Calculated properties

α-cristobalite SiO2(101) with 4.9 single silanols per nm², band of the Si-O stretch of OH bonded to Si (mixed with the bend of OH bonded to Si; motion of the slab's own bonds; the lower in wavenumber of 2 such; 2 modes per cell) at the reacting site before the step O-SiMe3* + AlMe2(OiPr) → O-AlMe(OiPr)* + SiMe4 (earlier: SiMe3(NMe2) binds at O-H and loses NMe2 as HNMe2), 1.6 nm² cell; GGA-PBEsol (remark: not checked against measurements); infrared intensity (per cell, field normal to the surface): 250 km/mol